DFT results

When H-decorated O vacancy near the interface of amorphous SiO2 on amorphous InGaZnO4 (5.6 Å deep in a-SiO2, measured from interface 2) is calculated with TASK (remark: one site in one model; one charge is only metastable; the same calculation in HSE06 missed its lab check), the defect level (+1/0) above EV of a-InGaZnO4 is 2.92 eV.
We ran HSE06 on C_O + F near the interface of amorphous Al2O3 on amorphous InGaZnO4 (2.8 Å deep in a-InGaZnO4, measured from interface 1) (remark: one site in one model; the glass itself may hold the carrier; includes a wider rearrangement of the stack; an unsure charge correction; this method missed its lab check) and found that its defect level (+5/+3) above EV of a-InGaZnO4 is 2.57 eV.